Simulation summary

At the SevenNet-l3i5 (machine-learned potential) level, Ba2O8I3Br (C2) (remark: doubtful: the cell is unstable against strain in DFT) shows a bulk modulus of 19 GPa. According to r²SCAN, In<sub>4</sub>Al<sub>2</sub>N<sub>3</sub>P<sub>3</sub> (C222, No. 21) (on the lattice of Ga4Al2N3P3) has a density of states within about 0.4 eV of the Fermi level of 0.125 states/eV per atom. According to GGA-PBEsol, cobalt digermanide (Cmce, No. 64) (-1.5% biaxial strain in the (001) plane) has a volume of 14 Å³ per atom. According to r²SCAN, ordered Ge<sub>0.5</sub>Si<sub>3.5</sub>C (R3m, No. 160) (at 6 GPa) has a volume of 16 Å³ per atom. At the LDA level, Hf<sub>2</sub>ZrIr<sub>6</sub>Pt<sub>3</sub> (C2/m, No. 12) (+1.5% biaxial strain in the (001) plane, other dimensions held) shows a density of states within about 0.4 eV of the Fermi level of 0.576 states/eV per atom. At the SevenNet-0 (machine-learned potential) level, Ba<sub>3</sub>Sc<sub>2</sub>Cu<sub>2</sub>O<sub>5</sub>S<sub>2</sub> (I4/mmm, No. 139) shows a formation energy of -2.4 eV per atom. According to GGA-PBEsol, CdBeZn2S4 (R3m) has a lowest optical phonon at the zone centre (negative if imaginary) of 41.63 cm⁻¹, a mean electronic relative permittivity of 6.003, a lattice thermal conductivity across the c axis at 300 K of 8.985 W/(m K) and a long-wavelength refractive index (mean over directions) of 2.450. At the r²SCAN level, NaGaSnS<sub>4</sub> (I-4, No. 82) (remark: without LO-TO splitting) shows a highest zone-center phonon frequency of 369 cm⁻¹. According to HSE, RbNiAsF<sub>6</sub> (P3, No. 143) has a density of 3.483 g/cm³, a mean distance to the nearest neighbour of 2.001 Å, a lattice constant a of 5.578 Å, a lattice constant c of 5.893 Å and a mean distance from the As site to its 6 nearest neighbours of 2.071 Å. According to GGA-PBEsol, InGaAlBAs<sub>4</sub> (I-4, No. 82) (on the lattice of InGaAlBP4) (remark: doubtful) has a static dielectric constant of 13. According to HSE, LiSr<sub>2</sub>CuO<sub>4</sub> (P4/mmm, No. 123) has a lattice constant a of 5.531 Å, a lattice constant c of 3.419 Å, a density of 4.918 g/cm³, a mean distance to the nearest neighbour of 2.063 Å and a mean distance from Sr to its 8 nearest neighbours of 2.599 Å. According to HISS, CaAg<sub>2</sub> (Imma, No. 74) has a calculated band gap of 0.0 eV.